First-principles data

r2SCAN+rVV10 predicts that a free-standing (010) film of 5 cation layers cut from non-polar orthorhombic (Pbcn) Hf0.5Zr0.5O2 (indexed on a 4.9 × 5.7 × 5.2 Å cell, Hf and Zr in alternate planes, bare) (remark: not checked against measurements) has a surface stress component parallel to the 4.95 Å lattice vector (positive = tensile) of 1.16 N/m, a surface stress τ transverse to the 4.95 Å unit-cell edge (τ > 0 tensile) of 3.28 N/m and a shear surface stress along the 4.95 Å cell edge (absolute value) of 0.25 N/m.